Computed values

| formula | space group | theory | compression modulus [GPa] | experiment |
|---|---|---|---|---|
| hexagonal LiTaO$_{2}$ | #194 | DFT-PBEsol | 173 | - |
| Rb3Bi3Te2SSe3 | Cm | DFT-PBEsol | 32 | - |
| rhombohedral Y$_{2}$Rh$_{3}$Zn | #166 | DFT-PBEsol | 146 | - |
| orthorhombic TaTiW$_{2}$ | #44 | DFT-PBEsol | 227 | - |
| trigonal Y$_{3}$CuZn$_{2}$ | #164 | DFT-PBEsol | 70 | - |
| tetragonal MgAg$_{2}$SiSe$_{4}$ | #121 | HISS | 54 | - |
| NbNiCo4 | F-43m | DFT-PBEsol | 226 | - |
| Ca3Hg2Ga | P4/mmm | DFT-PBEsol | 42 | - |
| Mg2Ge2P3As | C2 | SevenNet-l3i5+D3(BJ) (machine-learned potential) | 69 | - |
| trigonal La$_{2}$Zn$_{3}$NiAl$_{2}$ | #156 | PET-OMat-S (machine-learned potential) | 66 | - |
| AcLaTl2Se2S2 | P2/m | MACE-MPA-0 (machine-learned potential) | 35 | - |
| trigonal CsZnSbCl$_{6}$ | #149 | PET-OMat-S (machine-learned potential) | 14 | - |
| wurtzite GaN | P63mc | DFT-PBEsol | 188 | bulk modulus 210 GPa (wurtzite, 300 K, adiabatic, from the measured elastic constants) |
| cubic TiRuAl$_{2}$ | #216 | DFT (LDA) | 182 | - |
| tetragonal Ru$_{4}$Ni$_{2}$AlIn$_{5}$ | #139 | DFT-PBEsol | 172 | - |
| hexagonal MgV$_{4}$InN$_{2}$ | #187 | PET-MAD-S 1.6 (machine-learned potential) | 121 | - |
| TaRu2Si | P4/mmm | DFT-PBEsol | 280 | - |
| cubic WRh$_{7}$ | #225 | DFT-PBEsol | 307 | - |
| cubic Sr$_{2}$Ir | #225 | DFT-r2SCAN | 42 | - |
| monoclinic Cs$_{2}$Na$_{2}$MgZnO$_{4}$ | #5 | MACE-MPA-0 (machine-learned potential) | 43 | - |
| Li2CdSiSeSTe2 | Cm | SevenNet-0+D3(BJ) (machine-learned potential) | 29 | - |
| BGaAlP3 | P3m1 | DFT-PBEsol | 100 | - |
| cubic Au$_{7}$Pt | #225 | PET-OMAD-S (machine-learned potential) | 176 | - |
| tetragonal Au$_{3}$AsSe$_{4}$ | #121 | DFT-PBEsol | 70 | - |
| Sc4RuAg3 | P4/mmm | PET-OMat-S (machine-learned potential) | 89 | - |
| trigonal Ba$_{3}$Au$_{2}$Cd$_{2}$As$_{4}$ | #164 | DFT-PBEsol | 56 | - |
| Mg3Hg3S4Te2 | P3m1 | DFT-PBEsol | 49 | - |
| hexagonal Ti$_{4}$C$_{2}$AsSe | #187 | DFT-PBEsol | 181 | - |
| hexagonal SrLiAs | #194 | DFT-HSE06 | 43 | - |
| trigonal CsYCdCl$_{6}$ | #149 | PET-OMAD-S+D3(BJ) (machine-learned potential) | 15 | - |
| tetragonal Cr$_{4}$C$_{5}$ | #87 | DFT-PBEsol | 291 | - |
| rhombohedral In$_{2}$Al$_{5}$As$_{4}$Sb$_{3}$ | #160 | PET-MAD-S 1.6 (machine-learned potential) | 57 | - |